pristine Ru(0001), surface Ru atom (bonded to 9 Ru, and to I of the adsorbate; level with the adsorbate-free surface's top heavy atom; one of 3 alike) beside reacted EtI (split into C2H5 (on Ru) and I (on Ru)), surface coverage 0.99 nm⁻²; r²SCAN+rVV10 (remark: other products may be lower); minimum Ru–Ru bond length 2.58 Å; length of the longest ruthenium–ruthenium bond 2.74 Å; surface–adsorbate Ru–I bond length 2.71 Å